Computed values

Q: What does v2-sregTM give for the neutral point defect N_i in epsilon-NNi3 (24-site supercell)?
A: The N(E) within ~0.4 eV of E_F is 0.584 states/eV per atom.

Task: estimate the HSE result for the neutral point defect V_W in A15 SiW3 [Pm-3n] (32-site supercell).
Answer: N(E) within ~0.4 eV of E_F 0.353 states/eV per atom

Q: What does AM05 give for Tc2PdPtO8 (technetium palladium platinum oxide) [P-1]?
A: The N(E) within ~0.4 eV of E_F is 0.587 states/eV per atom.

Task: estimate the optB88-vdW result for the Ru-Co-Pt-Al compound RuCo2PtAl4 [R-3m].
Answer: N(E) within ~0.4 eV of E_F 0.445 states/eV per atom

Task: estimate the HSE result for a vanadium substitutional on Mo in β-Mn-type Al2CMo3 (substitution level 1/12) (remark: doubtful: the cells may differ in a second way, such as a distortion that only some of them made, so their differences needn't come from the stated change).
Answer: N(E) within ~0.4 eV of E_F 0.441 states/eV per atom

Task: estimate the LDA result for trigonal BaSi2.
Answer: N(E) within ~0.4 eV of E_F 0.357 states/eV per atom

Task: estimate the r2SCAN+SOC result for the W-Mo-Pt compound W3Mo3Pt2 [P4mm].
Answer: N(E) within ~0.4 eV of E_F 0.761 states/eV per atom

Task: estimate the r2SCAN+SOC result for a neutral Ga vacancy (site 2 of 5) in InGa5N5Sb [P3m1] (36-atom cell).
Answer: N(E) within ~0.4 eV of E_F 0.102 states/eV per atom

Task: estimate the SG4 result for the point defect Ag_Nb in rock-salt CNb (substitution level 1/16).
Answer: N(E) within ~0.4 eV of E_F 0.413 states/eV per atom

Task: estimate the HSE result for the point defect Pb_Zr (site 3 of 4) in CHfN4Zr4 [I4mm] (substitution level 1/20).
Answer: N(E) within ~0.4 eV of E_F 0.227 states/eV per atom

Task: estimate the mBEEF result for AlAsGaSb [Pmm2].
Answer: N(E) within ~0.4 eV of E_F 0.401 states/eV per atom

Task: estimate the mBEEF result for the V-Mo-Ru compound V2MoRu3 [P4/mmm].
Answer: N(E) within ~0.4 eV of E_F 1.035 states/eV per atom

Task: estimate the BEEF-vdW result for the point defect Zn_Pt (site 1 of 3) in La2Pt4CuSi3 (lanthanum platinum copper silicide) [C222] (substitution level 1/12).
Answer: N(E) within ~0.4 eV of E_F 0.492 states/eV per atom

Task: estimate the LDA result for a neutral Ti-on-Pt antisite (site 2 of 4) in Ti2Pt9Ge [P4/mmm] (24-atom cell).
Answer: N(E) within ~0.4 eV of E_F 0.649 states/eV per atom

Q: What does r²SCAN give for the neutral point defect V_Hf in Cu2Ga2HfNi2Ti [P-4m2] (32-site supercell)?
A: The N(E) within ~0.4 eV of E_F is 0.479 states/eV per atom.

Q: What does HSE give for the neutral point defect Pt_Ni in Mo-Pt-Pd-Ni compound MoPtPdNi [P4mm] (32-site supercell)?
A: The N(E) within ~0.4 eV of E_F is 0.551 states/eV per atom.

Q: What does HSE12s give for D024 TiPt3 [P63/mmc] (remark: doubtful: the average over energy may be far from the value at the Fermi level itself, and can even change the other way)?
A: The N(E) within ~0.4 eV of E_F is 0.246 states/eV per atom.

Task: estimate the LDA result for the point defect Ge_Si in WRu3Si2 (tungsten ruthenium silicide) [P4/mmm] (25% Ge-doped).
Answer: N(E) within ~0.4 eV of E_F 0.446 states/eV per atom

Q: What does TM give for AgAsLiMnTe4 [I-4]?
A: The N(E) within ~0.4 eV of E_F is 0.262 states/eV per atom, the spin polarization near the Fermi level is 40.17 % and the largest atomic spin magnetic moment is 3.890 μB.

Q: What does HISS give for Bi substituting for Si in FeSi [Pm-3m] (1 in 16)?
A: The N(E) within ~0.4 eV of E_F is 0.103 states/eV per atom.

Task: estimate the GGA-PBEsol result for the point defect Au_Al in L12 Al3Ti (substitution level 1/24).
Answer: N(E) within ~0.4 eV of E_F 0.526 states/eV per atom

Task: estimate the HSE03 result for the point defect Pt_Pd in CaPdSi (calcium palladium silicide) [P2_1/c] (substitution level 1/8).
Answer: N(E) within ~0.4 eV of E_F 0.308 states/eV per atom

Q: What does HSE06+D3(BJ) give for TaSn3S8 (tantalum tin sulfide) [P2/m]?
A: The N(E) within ~0.4 eV of E_F is 0.143 states/eV per atom.

Task: estimate the r²SCAN result for the point defect P_N in Zr3InN (zirconium indium nitride) [Cmcm] (substitution level 1/6).
Answer: N(E) within ~0.4 eV of E_F 0.531 states/eV per atom

Q: What does vdW-DF3-opt2 give for the point defect Ga_As in AsTe3Y4 [Cmmm] (substitution level 1/4)?
A: The N(E) within ~0.4 eV of E_F is 0.435 states/eV per atom.

Task: estimate the BEEF-vdW result for the Ir-Ni-Zn compound IrNi2Zn4 [I4/mmm].
Answer: N(E) within ~0.4 eV of E_F 0.390 states/eV per atom

Task: estimate the GGA-PBEsol result for the point defect N_O (5-fold site) in LaFeO3 (lanthanum iron oxide) [Pnma] (substitution level 1/24).
Answer: N(E) within ~0.4 eV of E_F 0.518 states/eV per atom, spin polarization near the Fermi level -59.75 %, total spin moment m_s of the cell 22.74 μB and largest atomic spin magnetic moment 2.491 μB

Task: estimate the MS0 result for the point defect Ag_In (4-fold site) in Mg-La-Zn-In compound MgLa2Zn4In3 [C222] (substitution level 1/9).
Answer: N(E) within ~0.4 eV of E_F 0.443 states/eV per atom

Task: estimate the GGA-PBEsol result for the neutral point defect V_Ba (18-fold site) in Ba-Au-Sn compound Ba3Au9Sn2 [C2/m] (28-site supercell).
Answer: N(E) within ~0.4 eV of E_F 0.384 states/eV per atom

Task: estimate the HISS result for the neutral point defect Zr_i in Zr3Ti4As4 (zirconium titanium arsenide) [Immm] (33-site supercell).
Answer: N(E) within ~0.4 eV of E_F 0.382 states/eV per atom

Q: What does r2SCAN+rVV10 give for the point defect B_N in CNZr6 [P-31c] (substitution level 1/4)?
A: The N(E) within ~0.4 eV of E_F is 0.869 states/eV per atom.

Q: What does LDA give for the neutral point defect V_Ta in FeTa2S6 (iron tantalum sulfide) [C2/m] (27-site supercell)?
A: The N(E) within ~0.4 eV of E_F is 0.391 states/eV per atom, the spin polarization near the Fermi level is -40.06 %, the total spin moment m_s of the cell is 6.661 μB and the largest atomic spin magnetic moment is 2.093 μB.